{"compound": "a-ZrO₂-coated a-Al₂O₃", "system": "Zr atom (bonded to 4 O at 1.96 to 2.12 Å; 2.0 Å from the defect's centre; 0.7 Å into the amorphous ZrO2 from the interface) at an O vacancy (charge 0; 1.1 Å into the amorphous Al2O3 from the interface) in a stack", "method": "r2SCAN ΔSCF on HSE06 geometries", "remark": "atoms' shifts narrowly missed their lab check; one small model of the interface", "Zr 3d core-level shift with respect to the mean binding energy in the interior of a-ZrO₂ without the defect [eV]": -0.87}
{"compound": "monoclinic zirconium oxide", "system": "La-for-Zr substitution neighboring a vacancy on the O sublattice, charge -1, on the O site with 3 Zr at 2.05 to 2.16 Å, atom: Zr with 6 O at 2.10 to 2.36 Å, 2.0 Å from the defect", "method": "PBEsol ΔSCF on r2SCAN geometries", "remark": "such values missed their lab check, which had only other elements", "Zr 3d core-level shift relative to the perfect crystal [eV]": -1.01}